bare Ru(0001), reaction Ru(EtCp)2 → C14H17Ru* + H* (by C-H scission; Ru(EtCp)2 = bis(ethylcyclopentadienyl)ruthenium) at a full inhibitor layer of chlorotrimethylsilane (bound by SiMe3Cl → SiC3H8Cl* + ½ H2; 1.9 per nm²), 1.57 nm² cell by r²SCAN+rVV10 (remark: not checked against measurements; other bonds change too; the inhibitors move aside, over an unknown barrier) → energy change of reaction from isolated reactants to adsorbed products -1.91 eV